Simulation summary

Calculations on Nb₄Ta₃ (I4/mmm, No. 139) (-1.6% biaxial strain in the (001) plane) with DFT-r2SCAN yield a minimum optical phonon frequency ω_min at the Γ point (imaginary modes negative) of 39.97 cm^-1.